formula, system, theory, Bi 6p share of the orbital emptied by vertical ionization [%], O 2p share of the orbital emptied by vertical ionization [%], root-mean-square radius of the orbital emptied by vertical ionization [Å]
gaseous Bi(OtBu), name: (tert-butoxo)bismuth, ωB97M-V//ωB97X-D3(BJ), 84, 13, 1.8